Task: estimate the DFT-r2SCAN result for an As-for-Se substitution (next to 3 Bi) in Bi₂Ca₂Se₅ [P3̄m1, no. 164] (5% As) (remark: doubtful: the moment doesn't fit the electron count, so bands are partly filled on this k-mesh).
Answer: theoretical widest gap near the Fermi level 0.821 eV and theoretical gap between filled and empty levels 0.000 eV

Q: What does DFT-r2SCAN give for the neutral Cd self-interstitial in H₈CdCuO₄Cl₄ [P1̄, no. 2] (36-atom cell)?
A: The net spin moment of the cell is 0.001 μB and the largest spin moment on one atom is 0.000 μB.

Q: What does SevenNet-l3i5 (machine-learned potential) give for a Mn-for-Ga substitution in GaTi₂C MAX phase (1 in 8)?
A: The substitution energy is 1.65 eV.

Task: estimate the MS0 result for a neutral Pt interstitial in Sr2Pt3Sn [R-3m] (24-atom cell).
Answer: density of states within about 0.4 eV of the Fermi level 0.426 states/eV per atom

Task: estimate the MACE-MPA-0 (machine-learned potential) result for HfZrTi2O8 [I-4].
Answer: volume 11.0 Å³ per atom

Task: estimate the DFT-HSE06 result for an Ag-for-vanadium substitution (site 3 of 3) in V₅S₈ (pentavanadium octasulfide) [C2/m, no. 12] (1 in 10) (remark: doubtful: it includes the strain energy of another functional's geometry).
Answer: substitution energy 2.77 eV

Task: estimate the PET-MAD-S 1.6 (machine-learned potential) result for a neutral Mo vacancy (next to 8 Mo) in Mo7Ni [Im-3m] (32-atom cell, Mo-rich).
Answer: formation energy 2.77 eV

Q: What does MS1 give for Ag₂Mg₄CaSr [Pmm2, no. 25]?
A: The theoretical band gap is 0.00 eV.

Task: estimate the MACE-MPA-0 (machine-learned potential) result for a neutral Ga vacancy in a sheet of GaBNP (32-atom cell, from the pure elements).
Answer: formation energy 1.79 eV

Task: estimate the DFT-PBEsol result for a P-for-N substitution (site 1 of 4) in Hf₃N₂O₃ [Cm, no. 8] (1 in 8) (remark: doubtful: two programs disagree under PBEsol).
Answer: substitution energy 3.88 eV

Task: estimate the DFT-HSE06 result for IrPTe [Pca2₁, no. 29].
Answer: theoretical band gap 1.39 eV

Q: What does HSE06+D3 give for Bi2In2Ga2Se9 [C2/m]?
A: The volume is 25.7 Å³ per atom.

Task: estimate the PET-OMat-S (machine-learned potential) result for Au₄Ti₃ [I4/mmm, no. 139].
Answer: elastic constant C44 81.43 GPa and Poisson's ratio (Hill average) 0.325

Task: estimate the optPBE-vdW result for the (10-10) surface of U2Co3Si [P63/mmc] (8.7 Å film) (remark: doubtful: it includes the strain energy of another functional's geometry).
Answer: surface energy 2.23 J/m²

Task: estimate the SevenNet-l3i5 (machine-learned potential) result for Ca2ZrPbO6 [R3].
Answer: bulk modulus 122 GPa

Q: What does DFT-PBEsol give for CoIr₂Ti₄ [R3̄m, no. 166]?
A: The volume is 15.4 Å³ per atom.